Formula	Space group	Case	Method	Remark	Conduction-band effective mass [m₀]
ordered BaAl<sub>1.5</sub>In<sub>0.5</sub>O<sub>4</sub>	P3	-	DFT-r2SCAN	-	0.49
C<sub>5</sub>H<sub>4</sub>N<sub>2</sub>O<sub>3</sub>Te<sub>2</sub>	P-1	-	r²SCAN+D4	doubtful	2.25
Ag<sub>3</sub>AsO<sub>3</sub>	R3c	(0001)-plane biaxial strain: -0.75%	DFT-r2SCAN	-	0.96
AlPTe<sub>2</sub>Se<sub>2</sub>	P1	-	DFT-r2SCAN	-	0.59
ScAgSe<sub>2</sub>	P-3m1	(10-10)-plane biaxial strain: +0.75%	DFT-PBEsol	doubtful	0.39
In2Zn2O5	P-3m1	-	DFT (LDA)	-	0.20
Ba<sub>2</sub>AsH	P4/nmm	-	DFT-r2SCAN	-	0.30
pyrite platinum dinitride	-	uniaxial [001] strain of +1%	mTASK	-	0.48
high-temperature barium metasilicate	-	-3.6% biaxial strain in (100), no Poisson relaxation	DFT-r2SCAN	-	0.43
C<sub>26</sub>H<sub>18</sub>N<sub>4</sub>Ni	Cmc2<sub>1</sub>	-	DFT (LDA)	-	2.25
ScAuSnS<sub>3</sub>	Cmcm	at the lattice parameters of YAuSnS<sub>3</sub>	DFT-PBEsol	-	0.37
TeS<sub>3</sub>O<sub>8</sub>	C2	-	SCAN+rVV10	doubtful	5.33